Calculated properties

According to HSE06, the neutral point defect C(i) in Pt2Ti2Mg (P4/mbm) (pure-element reservoirs, 30-atom supercell) (remark: doubtful: it includes the strain energy of another functional's geometry) has a defect formation enthalpy ΔHf of -0.08 eV.
According to r2SCAN, the neutral point defect v(In) in NiInSb (F-43m) (pure-element reservoirs, 24-atom supercell) has a defect formation enthalpy ΔHf of 0.65 eV.